Calculations on a 3-atom In cluster on W(110), with half a layer of O in threefold hollows (2×1) (lowest flat-lying form) with r2SCAN+rVV10 yield a shortest In-In distance in the cluster of 3.06 Å, a distance to the nearest surface O atom of 2.61 Å, a net Bader charge of the cluster of 1.01 e, a net Hirshfeld spin moment of the cluster of 0.0 μB and an adhesion energy of the cluster to the support, without cluster relaxation energy (positive = attractive) of 5.76 eV. Calculations on In_2 adsorbed on pristine CoSi2(111) with an outermost Si-Co-Si trilayer (lowest flat-lying form) with r2SCAN+rVV10 yield a shortest In-In distance in the cluster of 3.85 Å, a distance to the nearest surface Si atom of 2.87 Å, a net Bader charge of the cluster of 0.82 e, a net Hirshfeld spin moment of the cluster of 0.0 μB and an adhesion energy of the cluster to the support, without cluster relaxation energy (positive = attractive) of 5.74 eV.